DFT results

## 3R-tungsten disulphide, neutral S self-interstitial, 36-atom cell, W-rich growth conditions
PBE+D3(BJ) results
formation enthalpy: 5.6 eV